First-principles data

near-interface carbon interstitial in SiO2/4H-SiC(1-100), 1.0 Å into the amorphous SiO2 from interface 2, bonded to 1 C + 1 O at charge +2, bonded to 1 C + 1 O + 1 Si at charge -2; TASK (remark: one site in one model; one charge is only metastable; includes a wider rearrangement of the stack; the defect moves or rebonds away from this site; not converged with the cell's size; the same calculation in HSE06 missed its lab check); thermodynamic transition level ε(+1/0) relative to the 4H-SiC valence band maximum -0.16 eV; thermodynamic transition level ε(0/-1) relative to the 4H-SiC valence band maximum 3.79 eV
near-interface V_Si at Al2O3/4H-SiC(0001), within the 4H-SiC layer, 4.0 Å from its C-polar (000-1) face adjoining Al2O3 at interface 2, site bonded to 4 C; TASK (remark: one site in one model; one charge is only metastable; the defect moves or rebonds away from this site; includes a wider rearrangement of the stack; involves a charge that breaks a bond of the interface's own; not converged with the cell's size; a broken-symmetry spin state; the same calculation in HSE06 missed its lab check); thermodynamic transition level ε(-1/-2) relative to the 4H-SiC valence band maximum -0.75 eV